First-principles data

At the r2SCAN+rVV10 level, the reaction SiH2Cl2(g) → SiHCl2* + H* (dissociative adsorption) at the two atoms of one dimer (bare Si and bare Si) on otherwise Cl-covered Si(001)-2×1 (2.36 nm² cell) shows a zero-point vibrational energy (ZPVE) correction to the barrier height, measured from the adsorbed state of -0.03 eV, a zero-point vibrational contribution to the energy of the activated complex, relative to the separated reactants of -0.01 eV, a ΔZPE_ads before reaction of 0.02 eV and a zero-point vibrational energy (ZPVE) correction to the reaction energy of the product relative to the separated reactants of 0.03 eV.

According to r2SCAN+rVV10, the etch step (*O)SiF3 + CF2(g) → SiF3-CF2-*O (CF2 inserting into the Si-O back bond; once the site has reacted with 1 HF) on α-quartz SiO2(0001) with 9.7 F per nm² (1.44 nm² cell) has a ZPE correction to Ea (adsorbed state → TS) of 0.05 eV, a zero-point energy difference, transition state minus isolated reactants of 0.07 eV, a ZPE correction to E_ads (before reaction) of 0.03 eV and a change in zero-point energy from the separated reactants to the product of 0.11 eV.